Computed values

HSE06 run on PtBi2Te in R-3m finished: calculated Eg (with SOC) = 0.00 eV
r2SCAN run on Zr2NbPt in Ama2 finished: calculated Eg (with SOC) = 0.00 eV
r2SCAN+rVV10 run on PuCl2 in P-3m1 finished: calculated Eg (with SOC) = 0.00 eV
r2SCAN run on ScPt2Zn2Ga2 in R-3m finished: calculated Eg (with SOC) = 0.00 eV
r2SCAN run on La2Pt6Al in P-3m1 finished: calculated Eg (with SOC) = 0.00 eV
HSE06 run on CaAsI in P21/m finished: calculated Eg (with SOC) = 0.09 eV
r2SCAN+rVV10 run on TlCuTe in P-6m2 finished: calculated Eg (with SOC) = 0.00 eV
r2SCAN+rVV10 run on BaPtTe in P-6m2 finished: calculated Eg (with SOC) = 0.00 eV
r2SCAN run on Ba3ScSb2O9 in P-3m1 finished: calculated Eg (with SOC) = 0.00 eV
HSE06 run on TlAuSe in Imma finished: calculated Eg (with SOC) = 0.00 eV
r2SCAN run on BaIrPdGe2 in I-4m2 finished: calculated Eg (with SOC) = 0.00 eV
HSE06 run on FrRb2As in Cmcm finished: calculated Eg (with SOC) = 0.00 eV
r2SCAN run on ScZr2SnC in P4/mmm finished: calculated Eg (with SOC) = 0.00 eV
r2SCAN run on La2Pt3AuSn4 in P-4m2 finished: calculated Eg (with SOC) = 0.00 eV
r2SCAN run on BaPdAuIn in R3m finished: calculated Eg (with SOC) = 0.00 eV
HSE06 run on Sr3Ta4O12 in Im-3 finished: calculated Eg (with SOC) = 0.00 eV
r2SCAN run on UIrAl in P-62m finished: calculated Eg (with SOC) = 0.00 eV
r2SCAN run on Hf3ZrPd2 in P4mm finished: calculated Eg (with SOC) = 0.00 eV
r2SCAN run on LaIr3Si2 in P6/mmm finished: calculated Eg (with SOC) = 0.00 eV
r2SCAN run on Hf6RuZn5 in Cmmm finished: calculated Eg (with SOC) = 0.00 eV
r2SCAN+rVV10 run on Cs2CeThSe4 in P2/m finished: calculated Eg (with SOC) = 0.00 eV
HSE06 run on Li2AuBi in F-43m finished: calculated Eg (with SOC) = 0.00 eV
HSE06 run on Ca2AgSb2 in C2/m finished: calculated Eg (with SOC) = 0.00 eV
r2SCAN run on Hf2Ti4Ga3C3 in C2/c finished: calculated Eg (with SOC) = 0.00 eV
HSE06 run on Sn2TeSe in R3m finished: calculated Eg (with SOC) = 0.00 eV
r2SCAN run on Ta2RuB2 in P4/mnc finished: calculated Eg (with SOC) = 0.00 eV
r2SCAN run on Mg2In8Bi in P4/mmm finished: calculated Eg (with SOC) = 0.00 eV
r2SCAN run on Ir2PtGe4 in C2/m finished: calculated Eg (with SOC) = 0.00 eV
HSE06 run on In2Se in C2/m finished: calculated Eg (with SOC) = 0.00 eV
r2SCAN run on TaNbAuZn in Cmm2 finished: calculated Eg (with SOC) = 0.00 eV
r2SCAN run on Y3MgAu3In2 in Amm2 finished: calculated Eg (with SOC) = 0.00 eV
HSE06 run on Y2SbP in R-3m finished: calculated Eg (with SOC) = 0.00 eV